DFT results

Within r2SCAN, Sr$_{6}$Mg$_{23}$(110) surface (space group Fm$\bar{3}$m, #225) (terminated by Sr$_{2}$Mg$_{11}$ over 2 Mg) is found to have an E$_{vac}$ − E$_{F}$ of 3.4 eV.

TaCoSi(210) surface (space group Pnma, #62) (terminated by Si over Ta) was studied in r2SCAN, where its E$_{vac}$ − E$_{F}$ equals 4.7 eV.

Within r2SCAN, Gd$_{3}$CoNi(001) surface (space group C2/m, #12) (terminated by Gd over Gd and Co) is found to have an E$_{vac}$ − E$_{F}$ of 3.2 eV.

The (001) surface of LaCuGa3 (space group I4mm) (ending in Cu over 2 Ga) was studied in r2SCAN, where its E$_{vac}$ − E$_{F}$ equals 4.5 eV.

MgPd$_{5}$Te(100) surface (space group P4/mmm, #123) (terminated by a half-occupied layer of MgPd$_{2}$ over Pd$_{3}$Te) was studied in r2SCAN, where its E$_{vac}$ − E$_{F}$ equals 4.6 eV.

Within r2SCAN, La$_{3}$Si$_{2}$(110) surface (space group P4/mbm, #127) (terminated by La over Si) is found to have an E$_{vac}$ − E$_{F}$ of 2.5 eV.

The (1 1 1) face of AuCu4Er (space group F-43m) (terminated by 3 Cu, with Er beneath) was studied in r2SCAN, where its E$_{vac}$ − E$_{F}$ equals 4.7 eV.

Sr$_{3}$CaRhO$_{6}$(10$\bar{1}$1) surface (space group R$\bar{3}$c, #167) (terminated by Sr over O) was studied in r2SCAN, where its E$_{vac}$ − E$_{F}$ equals 3.1 eV.

Within r2SCAN, Ti$_{9}$Se$_{2}$(100) surface (space group Pbam, #55) (terminated by a half-occupied layer of Ti over a half-occupied layer of Ti, a half-occupied layer of Ti, a half-occupied layer of Ti and Se) is found to have an E$_{vac}$ − E$_{F}$ of 3.4 eV.

Within r2SCAN, hexagonal cobaltous sulfide(11$\bar{2}$0) surface (terminated by CoS over CoS) is found to have an E$_{vac}$ − E$_{F}$ of 5.3 eV. Experiment gives CoS (P63/mmc) a work function of 4.21 eV (powder, UPS).

Within r2SCAN, the (100) surface of ThPtSn (space group F-43m) (ending in ThSn over Pt) is found to have an E$_{vac}$ − E$_{F}$ of 3.2 eV.

MgZrPt$_{2}$(111) surface (space group Fm$\bar{3}$m, #225) (terminated by Mg over Pt) was studied in r2SCAN, where its E$_{vac}$ − E$_{F}$ equals 3.4 eV.